r2SCAN gives zirconium ruthenium oxide (Zr3RuO) in Cmcm, No. 63 a ρλ along the worst axis of 22.5 ×10⁻¹⁶ Ω m². r2SCAN gives cerium magnesium phosphide (CeMg2P2) in P-3m1, No. 164 a ρλ along the worst axis of 331 ×10⁻¹⁶ Ω m². r2SCAN gives LaCoGa3 intermetallic in I4mm, No. 107 a ρλ along the worst axis of 34.1 ×10⁻¹⁶ Ω m². r2SCAN predicts that BaPdSn4 in Cmcm has a ρλ along the worst axis of 17.8 ×10⁻¹⁶ Ω m². r2SCAN predicts that Nb8Ir in I4/mmm has a ρλ along the worst axis of 11.0 ×10⁻¹⁶ Ω m². r2SCAN predicts that ordered Rb0.5Na0.5Hg2 in P6/mmm, No. 191 has a ρλ along the worst axis of 26.3 ×10⁻¹⁶ Ω m². r2SCAN+rVV10 gives Y8Sb3PTe4 in R-3m a ρλ along the worst axis of 28.5 ×10⁻¹⁶ Ω m². r2SCAN gives ThIrBC in P4/nmm, No. 129 a ρλ along the worst axis of 25.4 ×10⁻¹⁶ Ω m². r2SCAN predicts that ZrVRh6 intermetallic in P4/mmm, No. 123 has a ρλ along the worst axis of 11.5 ×10⁻¹⁶ Ω m². r2SCAN predicts that calcium iridium silicide (Ca2IrSi) in Amm2, No. 38 has a ρλ along the worst axis of 87.9 ×10⁻¹⁶ Ω m². r2SCAN gives Ti4C2S in Cmcm, No. 63 a ρλ along the worst axis of 25.8 ×10⁻¹⁶ Ω m². r2SCAN gives Sr2IrPtN in P4/mmm a ρλ along the worst axis of 389 ×10⁻¹⁶ Ω m². r2SCAN predicts that MgNiIr2 intermetallic in Cm, No. 8 has a ρλ along the worst axis of 18.0 ×10⁻¹⁶ Ω m². r2SCAN gives MgZn6Ga8 in R-3 a ρλ along the worst axis of 12.9 ×10⁻¹⁶ Ω m². r2SCAN gives cobalt nickel indium nitride (Co2NiInN) in P4/mmm, No. 123 a ρλ along the worst axis of 26.5 ×10⁻¹⁶ Ω m² and a current spin polarisation P of 38 %. r2SCAN gives barium lanthanum aluminum germanide (BaLaAl2Ge) in Cmcm, No. 63 a ρλ along the worst axis of 662 ×10⁻¹⁶ Ω m². r2SCAN predicts that LiPd6Be5 intermetallic in Immm, No. 71 has a ρλ along the worst axis of 14.9 ×10⁻¹⁶ Ω m². r2SCAN gives tantalum niobium carbide (TaNbC) in Pnma, No. 62 a ρλ along the worst axis of 40.5 ×10⁻¹⁶ Ω m². r2SCAN predicts that Hf4AlSi in I422 has a ρλ along the worst axis of 22.0 ×10⁻¹⁶ Ω m². r2SCAN gives scandium nickel silicide (Sc2Ni3Si) in R-3m, No. 166 a ρλ along the worst axis of 16.2 ×10⁻¹⁶ Ω m². r2SCAN+rVV10 gives tantalum selenide (TaSe) in R-3m, No. 166 a ρλ along the worst axis of 260 ×10⁻¹⁶ Ω m². r2SCAN gives manganese gold nitride (Mn7AuN2) in P4/mmm, No. 123 a ρλ along the worst axis of 23.3 ×10⁻¹⁶ Ω m² and a current spin polarisation P of 12 %. r2SCAN gives Ba6Pt2Zn intermetallic in P-31m, No. 162 a ρλ along the worst axis of 67.0 ×10⁻¹⁶ Ω m² and a current spin polarisation P of -13 %. r2SCAN gives nickel rhodium boride (NiRhB) in Fdd2, No. 43 a ρλ along the worst axis of 18.6 ×10⁻¹⁶ Ω m². r2SCAN gives BaLaPt2 in R-3m a ρλ along the worst axis of 17.7 ×10⁻¹⁶ Ω m². r2SCAN predicts that Sc6PtAs2Se3 in C2/m, No. 12 has a ρλ along the worst axis of 40.7 ×10⁻¹⁶ Ω m². r2SCAN gives Ti6NiPt5 intermetallic in C2/m, No. 12 a ρλ along the worst axis of 14.1 ×10⁻¹⁶ Ω m². r2SCAN+rVV10 gives Ag3ThBr2Cl6 in C2/m, No. 12 a ρλ along the worst axis of 72.7 ×10⁻¹⁶ Ω m². r2SCAN gives LaNiPdAl intermetallic in P63mc, No. 186 a ρλ along the worst axis of 17.7 ×10⁻¹⁶ Ω m². r2SCAN predicts that Ir5CuZn6 intermetallic in Cmmm, No. 65 has a ρλ along the worst axis of 15.7 ×10⁻¹⁶ Ω m². r2SCAN predicts that indium selenide (In8Se) in I4/mmm, No. 139 has a ρλ along the worst axis of 15.4 ×10⁻¹⁶ Ω m². r2SCAN predicts that zirconium selenide (Zr2Se3) in Cc, No. 9 has a ρλ along the worst axis of 132 ×10⁻¹⁶ Ω m².